GeCSe₄ (C2/m) | DFT-PBEsol | mean distance from the Ge site to its 7 nearest neighbours 2.989 Å